Computed values

According to r2SCAN+rVV10, Tl4Ce3ScS8 (space group R-3m) has a formation energy of -1.6 eV per atom. At the r2SCAN meta-GGA level, Sc$_{3}$IrZn$_{2}$ (space group #65) shows a formation energy of -0.7 eV per atom. At the r2SCAN+rVV10 level, rhombohedral NaAc₂US₆ (space group R3) shows a formation energy of -2.0 eV per atom. According to r2SCAN meta-GGA, LaIr$_{4}$In$_{6}$ (space group #121) has a formation energy of -0.4 eV per atom. At the r2SCAN meta-GGA level, AlRhSe$_{3}$ (space group #62) shows a formation energy of -0.8 eV per atom. At the r2SCAN meta-GGA level, Na$_{2}$V$_{3}$SeS$_{6}$ (space group #38) shows a formation energy of -1.1 eV per atom. At the r2SCAN meta-GGA level, Tb$_{5}$As$_{2}$O$_{10}$Cl (space group #12) shows a formation energy of -3.2 eV per atom. At the r2SCAN+rVV10 level, CsAs$_{2}$Se$_{3}$ (space group #62) shows a formation energy of -0.6 eV per atom. At the r2SCAN+rVV10 level, La$_{2}$BiSbTe$_{2}$ (space group #115) shows a formation energy of -1.5 eV per atom. According to r2SCAN+rVV10, CaSeO$_{3}$ (space group #14) has a formation energy of -2.0 eV per atom. According to r2SCAN+rVV10, Na$_{3}$Pr$_{2}$NdSe$_{6}$ (space group #12) has a formation energy of -2.0 eV per atom. According to r2SCAN meta-GGA, ordered Sr$_{0.4}$Ca$_{0.6}$ (space group #43) has a formation energy of 0.0 eV per atom. According to r2SCAN+rVV10, C$_{6}$H$_{16}$GeI$_{2}$P$_{2}$ (space group #2) has a formation energy of -0.2 eV per atom. At the r2SCAN meta-GGA level, Cs$_{3}$Na$_{2}$AgF$_{9}$ (space group #164) shows a formation energy of -2.4 eV per atom. According to r2SCAN meta-GGA, NiRh$_{6}$Ir (space group #123) has a formation energy of 0.0 eV per atom. According to r2SCAN+rVV10, Cs$_{2}$PbI$_{3}$Cl (space group #71) has a formation energy of -1.5 eV per atom. At the r2SCAN+rVV10 level, K2CePa2Se6 (space group C2/m) shows a formation energy of -1.7 eV per atom. At the r2SCAN meta-GGA level, trigonal RbNaPdF₆ (space group P312) shows a formation energy of -2.3 eV per atom. At the r2SCAN meta-GGA level, NbV2Pd6 (space group C2/m) shows a formation energy of -0.3 eV per atom. At the r2SCAN+rVV10 level, La$_{2}$Sc$_{2}$BiSb (space group #107) shows a formation energy of -0.9 eV per atom. At the r2SCAN meta-GGA level, Hf$_{2}$RuZn (space group #123) shows a formation energy of -0.5 eV per atom. According to r2SCAN meta-GGA, T2-phase NaNbO$_{3}$ has a formation energy of -2.7 eV per atom. As measured, NaNbO3 (Pbcm) has a formation enthalpy of -1315.9 kJ/mol (298 K). At the r2SCAN+rVV10 level, Ta$_{3}$SeI$_{3}$Br$_{4}$ (space group #156) shows a formation energy of -0.9 eV per atom. At the r2SCAN meta-GGA level, Ti$_{4}$Au$_{2}$Zn$_{5}$ (space group #10) shows a formation energy of -0.3 eV per atom.